With rev-vdW-DF2 with spin-orbit coupling, we obtain for a bilayer of GaSe-type Ga2SeTe (Te-Ga-Ga-Se from the bottom) on SnSe2 in AbC AccA stacking (sites labeled bottom to top, uppercase for anions and lowercase for cations, strained to the same lattice parameter) (remark: not checked against measurements; rough, as the gap is nearly or fully closed) a valence band maximum relative to the vacuum above (at Γ) of -5.143 eV, a share of the valence band maximum on layer 1 from the bottom of 1 %, a share of the valence band maximum on layer 2 from the bottom of 99 %, a conduction band minimum relative to the vacuum above (at M) of -5.423 eV, a share of the conduction band minimum on layer 1 from the bottom of 93 % and a share of the conduction band minimum on layer 2 from the bottom of 7 %.
With HISS, we obtain for a Si dangling bond (backed by two O and one Si) with added OH near the interface of SiO2 on Si(001) (model 2) (0.9 Å into the a-SiO2 from interface 1) (remark: one site in one model; the defect moves or rebonds away from this site; the site was built around H, so may be tight; a lower structure may be missing; not checked against measurements) a passivation reaction energy (negative if exothermic) exchanging atoms with O2 molecules and H2 molecules (Fermi level at mid-gap of Si) of -3.99 eV and a passivation reaction energy (negative if exothermic) from H2O, releasing 1/2 H2 (Fermi level at mid-gap of Si) of -1.23 eV.